At the r2SCAN level, Hf<sub>3</sub>CaN<sub>4</sub> (space group No. 194) shows a DOS within ~0.4 eV of E<sub>F</sub> of 0.233 states/eV per atom.

At the MS-B86bl level, the (111) L12 Cu<sub>3</sub>Ag surface (film thickness 6.4 Å) (remark: doubtful: the k-mesh, or the interpolation on it, may be too coarse) shows a DOS within ~0.2 eV of E<sub>F</sub> of 0.584 states/eV per atom.

According to HSE06, the (11-20) surface of Hf3NbC2Si2 (space group P3m1) (8.0 Å film) has a calculated electronic band gap of 0.0 eV.

According to HSE06, the (10-10) PdZr<sub>6</sub>Se<sub>2</sub> surface (space group No. 189) (film thickness 6.4 Å) (remark: doubtful: it includes the strain energy of another functional's geometry) has a surface energy of 1.4 J/m².

At the sX-LDA level, Zn<sub>6</sub>Pt<sub>4</sub>La (space group No. 187) shows a DOS within ~0.4 eV of E<sub>F</sub> of 0.311 states/eV per atom.

According to WC, BaRhF6 (space group R-3m) has a DOS within ~0.4 eV of E<sub>F</sub> of 0.614 states/eV per atom, a spin polarisation in the vicinity of the Fermi level of -62.81 % and a maximum atom-resolved spin moment of 0.625 Bohr magnetons.

According to PBEsol, HgCdS<sub>2</sub> (space group No. 122) has a ΔH<sub>f</sub> of -0.4 eV/atom.

According to PBEsol, the (110) RuWTa<sub>4</sub> surface (space group No. 123) (film thickness 6.8 Å) has a calculated electronic band gap of 0.0 eV.

According to MACE-MPA-0 (machine-learned potential), MnLiRb<sub>2</sub>H<sub>6</sub> (space group No. 164) has an elastic modulus C<sub>44</sub> of 6.56 GPa, a Poisson's ratio ν<sub>H</sub> in the Hill approximation of 0.249, an isotropic aggregate V<sub>P</sub> of 3.776 km/s, an aggregate shear-wave velocity V<sub>S</sub> of 2.184 km/s and a Debye temperature (elastic) of 298.7 K.

According to HSE06, Mg<sub>In</sub> in In<sub>3</sub>Au<sub>2</sub>PtSc<sub>3</sub> (space group No. 157) (1 out of 9) has a DOS within ~0.4 eV of E<sub>F</sub> of 0.383 states/eV per atom.

According to LDA, an ultrathin sheet of SnSSe (space group No. 15) (thickness of 2 layers) has a m<sub>h</sub>* (harmonic average over directions) of 0.461 m_0.

According to PET-OMat-S (machine-learned potential), the (001) AlFe<sub>2</sub> surface (space group No. 141) (film thickness 16.7 Å) has a surface energy of 1.6 J/m².